Computed values

rhombohedral potassium erbium oxide (KErO₂) (space group R3̄m) | DFT-r2SCAN | F_vib(50 K): 48 meV atom⁻¹ | F_vib(100 K): 46 meV atom⁻¹ | F_vib(200 K): 33 meV atom⁻¹ | F_vib(298 K): 12 meV atom⁻¹ | F_vib(600 K): -95 meV atom⁻¹ | F_vib(1000 K): -293 meV atom⁻¹
LiNi(SO4)F (space group P-1) | r²SCAN+U | F_vib(50 K): 85 meV atom⁻¹ | F_vib(100 K): 84 meV atom⁻¹ | F_vib(200 K): 76 meV atom⁻¹ | F_vib(298 K): 62 meV atom⁻¹ | F_vib(600 K): -15 meV atom⁻¹ | F_vib(1000 K): -169 meV atom⁻¹
triclinic RbSnSe₂S (space group P1̄) | r²SCAN+rVV10 | F_vib(50 K): 24 meV atom⁻¹ | F_vib(100 K): 17 meV atom⁻¹ | F_vib(200 K): -11 meV atom⁻¹ | F_vib(298 K): -49 meV atom⁻¹ | F_vib(600 K): -211 meV atom⁻¹ | F_vib(1000 K): -484 meV atom⁻¹
monoclinic Ga₂Si₂O₇ (space group P2₁/c) | DFT-r2SCAN | F_vib(50 K): 90 meV atom⁻¹ | F_vib(100 K): 89 meV atom⁻¹ | F_vib(200 K): 83 meV atom⁻¹ | F_vib(298 K): 71 meV atom⁻¹ | F_vib(600 K): 1 meV atom⁻¹ | F_vib(1000 K): -143 meV atom⁻¹
orthorhombic EuAl₂S₄ (europium thioaluminate) (space group Cccm) | DFT-r2SCAN | F_vib(50 K): 46 meV atom⁻¹ | F_vib(100 K): 43 meV atom⁻¹ | F_vib(200 K): 28 meV atom⁻¹ | F_vib(298 K): 4 meV atom⁻¹ | F_vib(600 K): -110 meV atom⁻¹ | F_vib(1000 K): -319 meV atom⁻¹
monoclinic LaAsO₃ (space group P2₁/m) | DFT-r2SCAN | F_vib(50 K): 58 meV atom⁻¹ | F_vib(100 K): 56 meV atom⁻¹ | F_vib(200 K): 44 meV atom⁻¹ | F_vib(298 K): 23 meV atom⁻¹ | F_vib(600 K): -77 meV atom⁻¹ | F_vib(1000 K): -267 meV atom⁻¹
cubic barium strontium silver antimonide (BaSrAgSb) (space group F4̄3m) | r²SCAN+rVV10 | F_vib(50 K): 12 meV atom⁻¹ | F_vib(100 K): 2 meV atom⁻¹ | F_vib(200 K): -34 meV atom⁻¹ | F_vib(298 K): -81 meV atom⁻¹ | F_vib(600 K): -273 meV atom⁻¹ | F_vib(1000 K): -587 meV atom⁻¹
triclinic KMnCl₃·2H₂O (space group P1̄) | r²SCAN+U | F_vib(50 K): 135 meV atom⁻¹ | F_vib(100 K): 132 meV atom⁻¹ | F_vib(200 K): 118 meV atom⁻¹ | F_vib(298 K): 96 meV atom⁻¹ | F_vib(600 K): -3 meV atom⁻¹ | F_vib(1000 K): -184 meV atom⁻¹
monoclinic Cd₂Sn₂Sb₃P (space group C2) | r²SCAN+rVV10 | F_vib(50 K): 23 meV atom⁻¹ | F_vib(100 K): 16 meV atom⁻¹ | F_vib(200 K): -11 meV atom⁻¹ | F_vib(298 K): -49 meV atom⁻¹ | F_vib(600 K): -209 meV atom⁻¹ | F_vib(1000 K): -482 meV atom⁻¹
cubic barium bismuth fluoride (BaBiF₇) (space group Pa3̄) | DFT-r2SCAN | F_vib(50 K): 47 meV atom⁻¹ | F_vib(100 K): 44 meV atom⁻¹ | F_vib(200 K): 29 meV atom⁻¹ | F_vib(298 K): 5 meV atom⁻¹ | F_vib(600 K): -109 meV atom⁻¹ | F_vib(1000 K): -317 meV atom⁻¹
triclinic MnC₄H₄O₄·4H₂O (space group P1̄) | r²SCAN+U+rVV10 | F_vib(50 K): 204 meV atom⁻¹ | F_vib(100 K): 202 meV atom⁻¹ | F_vib(200 K): 196 meV atom⁻¹ | F_vib(298 K): 186 meV atom⁻¹ | F_vib(600 K): 132 meV atom⁻¹ | F_vib(1000 K): 22 meV atom⁻¹
vacancy-ordered double perovskite cesium hafnium iodide | r²SCAN+rVV10 | F_vib(50 K): 10 meV atom⁻¹ | F_vib(100 K): -3 meV atom⁻¹ | F_vib(200 K): -43 meV atom⁻¹ | F_vib(298 K): -96 meV atom⁻¹ | F_vib(600 K): -302 meV atom⁻¹ | F_vib(1000 K): -636 meV atom⁻¹
monoclinic InB₅O₈(OH)₂ (space group C2) | DFT-r2SCAN | F_vib(50 K): 138 meV atom⁻¹ | F_vib(100 K): 137 meV atom⁻¹ | F_vib(200 K): 134 meV atom⁻¹ | F_vib(298 K): 127 meV atom⁻¹ | F_vib(600 K): 82 meV atom⁻¹ | F_vib(1000 K): -21 meV atom⁻¹
cubic tantalum ruthenium antimonide (TaRuSb) (space group F4̄3m) | DFT-r2SCAN | F_vib(50 K): 31 meV atom⁻¹ | F_vib(100 K): 28 meV atom⁻¹ | F_vib(200 K): 11 meV atom⁻¹ | F_vib(298 K): -18 meV atom⁻¹ | F_vib(600 K): -148 meV atom⁻¹ | F_vib(1000 K): -380 meV atom⁻¹
Zr5Sn4 (space group P63/mcm) | DFT-r2SCAN | F_vib(50 K): 26 meV atom⁻¹ | F_vib(100 K): 22 meV atom⁻¹ | F_vib(200 K): 1 meV atom⁻¹ | F_vib(298 K): -31 meV atom⁻¹ | F_vib(600 K): -173 meV atom⁻¹ | F_vib(1000 K): -422 meV atom⁻¹
orthorhombic manganese tin sulfide (MnSnS₃) (space group Pnma) | r²SCAN+rVV10 | F_vib(50 K): 36 meV atom⁻¹ | F_vib(100 K): 32 meV atom⁻¹ | F_vib(200 K): 15 meV atom⁻¹ | F_vib(298 K): -13 meV atom⁻¹ | F_vib(600 K): -139 meV atom⁻¹ | F_vib(1000 K): -366 meV atom⁻¹